Calculated properties

At the HISS level, a copper-for-hafnium substitution (Cu_Hf) in monoclinic hafnia (total magnetic moment 1 μB for q = -2 and 0 μB for q = -3) (remark: such barriers missed their lab check, and real ones can be far lower) shows a classical electron capture barrier at charge -2 from the configuration coordinate diagram of 0.03 eV and a Marcus barrier for electron capture in charge state -2 of 0.04 eV.